[rVV10] InGa2TeSe2 (space group P1): calculated occupied-unoccupied gap = 0.098 eV
[HSE06+D3(BJ)] HgO (space group P3221), Au substituting for Hg, 1 in 12: calculated occupied-unoccupied gap = 1.338 eV, net spin magnetisation per cell = 1 μB, largest single-site spin moment (m_max) = 0.384 μB
[r2SCAN meta-GGA] stannite-type Cu2ZnSnS4, Cr_Cu defect, substitution level 1/8: calculated occupied-unoccupied gap = 0.000 eV
[WC] zincblende CdS, Pt_Cd defect, substitution level 1/16: calculated occupied-unoccupied gap = 0.000 eV
[HSE06 hybrid DFT] ZrRh3B (space group Pm-3m), Cu_Rh defect, substitution level 1/24: calculated occupied-unoccupied gap = 0.000 eV
[HSE06 hybrid DFT] TaRu2In (space group P4/mmm), Pb_In defect, substitution level 1/8: calculated occupied-unoccupied gap = 0.000 eV
[CAM-B3LYP] NaGaGeS4 (space group I-4), Al_Ge defect, substitution level 1/4: calculated occupied-unoccupied gap = 0.000 eV, net spin magnetisation per cell = 1 μB, largest single-site spin moment (m_max) = 0.162 μB
[DFT-LDA] MgHg2ZnTe4 (space group R3m), neutral Hg-on-Te antisite (next to 3 Hg and 1 Zn), 32-atom cell: calculated occupied-unoccupied gap = 0.151 eV
[HSE06 hybrid DFT] zincblende GaAs (space group F-43m), P_Ga defect, substitution level 1/16: calculated occupied-unoccupied gap = 0.525 eV
[HSE06 hybrid DFT] delafossite ScCuO2 (space group R-3m), Cd substituting for Cu, 1 in 7: calculated occupied-unoccupied gap = 0.000 eV
[rVV10] La2PbCl2 (space group P-3m1), neutral Cl_i defect, calculated in a cell of 30 atoms: calculated occupied-unoccupied gap = 0.000 eV
[DFT (PBEsol)] AgAlSiTe4 (space group I-4), neutral Te_Ag defect, calculated in a cell of 35 atoms: calculated occupied-unoccupied gap = 0.027 eV
[BEEF-vdW] As4Se3 (space group R-3m), Sn substituting for As (3-fold site), 1 in 16: calculated occupied-unoccupied gap = 0.000 eV
[HSE06 hybrid DFT] ordered InP0.75As0.125Sb0.125 (space group Pm), neutral V_P defect (site 2 of 6), calculated in a cell of 32 atoms: calculated occupied-unoccupied gap = 0.000 eV
[r2SCAN meta-GGA] Pb2CdSnS4 (space group Pmm2), neutral S vacancy (site 2 of 4), 32-atom cell: calculated occupied-unoccupied gap = 0.131 eV
[HSE06 hybrid DFT] α-Ge3N4, Co_Ge defect (site 1 of 2), substitution level 1/12: calculated occupied-unoccupied gap = 0.817 eV, net spin magnetisation per cell = 3 μB, largest single-site spin moment (m_max) = 2.580 μB
[HSE06 hybrid DFT] tetragonal PtS, Mo_Pt defect, 25% Mo doping (remark: doubtful: the cells may differ in a second way, such as a distortion that only some of them made, so their differences needn't come from the stated change): calculated occupied-unoccupied gap = 0.000 eV
[r²SCAN+rVV10] Cs4Au3Ag (space group Pmm2): calculated occupied-unoccupied gap = 0.000 eV
[r2SCAN meta-GGA] antifluorite Mg2Ge (space group Fm-3m), neutral Mg-on-Ge antisite, 24-atom cell: calculated occupied-unoccupied gap = 0.000 eV
[HSE06 hybrid DFT] In5Al2Sb7 (space group P1), neutral V_In defect (site 3 of 3), calculated in a cell of 42 atoms: calculated occupied-unoccupied gap = 0.000 eV
[HSE06 hybrid DFT] SnSi6 (space group C2/m), neutral V_Si defect (site 5 of 6), calculated in a cell of 42 atoms: calculated occupied-unoccupied gap = 0.000 eV
[TM] Sn3ZnO4 (space group Amm2), Cd_Zn defect (site 1 of 2), substitution level 1/4: calculated occupied-unoccupied gap = 0.182 eV
[r2SCAN meta-GGA] periclase (MgO), substitutional vanadium impurity at the magnesium site, substitution level 1/27: calculated occupied-unoccupied gap = 2.081 eV
[HSE06 hybrid DFT] RbAu3Si (space group R3), neutral Kr_i defect, calculated in a cell of 35 atoms: calculated occupied-unoccupied gap = 0.000 eV